Within r2SCAN meta-GGA, P on O's site in wurtzite ZnO (P63mc) (net spin 0 μB at charge +1 and 1 μB at charge 0) (remark: one charge is never the lowest (negative U); the spin is unsure; a lower electronic state was found; from an extrapolated curve; such values missed their lab check) is found to have an E(q = 0, Req of q = +1) − E(q = 0, Req of q = 0) of 2.61 eV.
The Cᵢ–Te_{Si} complex in diamond cubic Si (Fd3̄m) (net spin 1 μB at charge +1 and 0 μB at charge 0) was studied in HISS (remark: such values missed their lab check), where its E(q = +1, Req of q = 0) − E(q = +1, Req of q = +1) equals 0.12 eV, its S (q = +1, from the q = 0 geometry) equals 4.0, its effective phonon energy ħΩ in charge state +1, along the +1/0 configuration coordinate equals 31 meV, its E(q = 0, Req of q = +1) − E(q = 0, Req of q = 0) equals 0.12 eV, its S (q = 0, from the q = +1 geometry) equals 3.9 and its effective phonon energy ħΩ in charge state 0, along the +1/0 configuration coordinate equals 31 meV.
Within r2SCAN meta-GGA, the V_{C}–F_{C} complex in 4H-SiC (P6₃mc) (on the quasi-cubic site of C and the quasi-cubic site of C, net spin 1 μB at charge 0 and 0 μB at charge -1) (remark: such values missed their lab check) is found to have an E(q = 0, Req of q = -1) − E(q = 0, Req of q = 0) of 0.63 eV and an E(q = -1, Req of q = 0) − E(q = -1, Req of q = -1) of 0.56 eV.
The Hᵢ–V_{Hf} complex in monoclinic HfO₂ (P2₁/c) (net spin 0 μB at charge +1 and 1 μB at charge 0, in a metastable form at charge 0) was studied in HSE06 hybrid DFT (remark: a lower electronic state was found; such values missed their lab check), where its E(q = +1, Req of q = 0) − E(q = +1, Req of q = +1) equals 2.27 eV and its E(q = 0, Req of q = +1) − E(q = 0, Req of q = 0) equals 4.02 eV.
Ta on Al's site in wurtzite AlN (P63mc) (net spin 0 μB at charge +2 and 1 μB at charge +1) was studied in HSE06 hybrid DFT (remark: such values missed their lab check), where its E(q = +2, Req of q = +1) − E(q = +2, Req of q = +2) equals 0.86 eV, its S (q = +2, from the q = +1 geometry) equals 19, its effective phonon energy ħΩ in charge state +2, along the +2/+1 configuration coordinate equals 38 meV, its E(q = +1, Req of q = +2) − E(q = +1, Req of q = +1) equals 0.81 eV, its S (q = +1, from the q = +2 geometry) equals 19 and its effective phonon energy ħΩ in charge state +1, along the +2/+1 configuration coordinate equals 35 meV.
As on C's site next to a vacancy of C in C (Fd-3m) (net spin 1 μB at charge 0 and 0 μB at charge -1) was studied in HISS (remark: such values missed their lab check), where its E(q = 0, Req of q = -1) − E(q = 0, Req of q = 0) equals 0.09 eV, its S (q = 0, from the q = -1 geometry) equals 0.86, its effective phonon energy ħΩ in charge state 0, along the 0/-1 configuration coordinate equals 105 meV, its E(q = -1, Req of q = 0) − E(q = -1, Req of q = -1) equals 0.10 eV, its S (q = -1, from the q = 0 geometry) equals 0.91 and its effective phonon energy ħΩ in charge state -1, along the 0/-1 configuration coordinate equals 110 meV.
Within r2SCAN meta-GGA, the Zr_{Si}–Ga_{Si} complex in α-quartz SiO₂ (net spin 2 μB at charge +1 and 1 μB at charge 0, in a metastable form at charge 0) (remark: it has rearranged away from the named sites; the same atoms are lower as another defect; one charge would lose its carrier to a band; such values missed their lab check) is found to have an E(q = 0, Req of q = +1) − E(q = 0, Req of q = 0) of 2.69 eV.
Zr_{Y} in bixbyite Y₂O₃ (on the Y site with 6 O neighbours at a mean 2.28 Å, net spin 1 μB at charge 0 and 0 μB at charge -1, in a metastable form at charge -1) was studied in HSE06 hybrid DFT (remark: a lower electronic state was found; such values missed their lab check), where its E(q = 0, Req of q = -1) − E(q = 0, Req of q = 0) equals 1.07 eV, its S (q = 0, from the q = -1 geometry) equals 33, its effective phonon energy ħΩ in charge state 0, along the 0/-1 configuration coordinate equals 27 meV, its E(q = -1, Req of q = 0) − E(q = -1, Req of q = -1) equals 0.93 eV, its S (q = -1, from the q = 0 geometry) equals 26 and its effective phonon energy ħΩ in charge state -1, along the 0/-1 configuration coordinate equals 29 meV.
Within HISS, interstitial O next to interstitial O in InGaZnO4 (P2/m) (with its cations ordered, net spin 0 μB at charge 0 and 1 μB at charge -1, in a metastable form at charge 0) (remark: a lower electronic state was found; it has rearranged away from the named sites; one charge is never the lowest (negative U); the pair isn't bound at some charges; such values missed their lab check) is found to have an E(q = 0, Req of q = -1) − E(q = 0, Req of q = 0) of 3.44 eV.
Nb_{Al} in α-Al₂O₃ (R3̄c) (net spin 1 μB at charge +1 and 2 μB at charge 0) was studied in HSE06 hybrid DFT (remark: such values missed their lab check), where its E(q = +1, Req of q = 0) − E(q = +1, Req of q = +1) equals 1.16 eV, its S (q = +1, from the q = 0 geometry) equals 14, its effective phonon energy ħΩ in charge state +1, along the +1/0 configuration coordinate equals 72 meV, its E(q = 0, Req of q = +1) − E(q = 0, Req of q = 0) equals 1.20 eV, its S (q = 0, from the q = +1 geometry) equals 15 and its effective phonon energy ħΩ in charge state 0, along the +1/0 configuration coordinate equals 70 meV.
Within HISS, V_{P} in zinc-blende GaP (F4̄3m) (net spin 1 μB at charge -2 and 0 μB at charge -3) (remark: one charge is never the lowest (negative U); the same atoms are lower as another defect; such values missed their lab check) is found to have an E(q = -2, Req of q = -3) − E(q = -2, Req of q = -2) of 0.31 eV and an E(q = -3, Req of q = -2) − E(q = -3, Req of q = -3) of 1.40 eV.
A vanadium-for-titanium substitution in anatase TiO₂ (I4₁/amd) (net spin 1 μB at charge +2 and 0 μB at charge +1) was studied in DD-r2SCAN (remark: the same atoms are lower as another defect; from an extrapolated curve; such values missed their lab check), where its E(q = +2, Req of q = +1) − E(q = +2, Req of q = +2) equals 1.22 eV and its S (q = +2, from the q = +1 geometry) equals 28.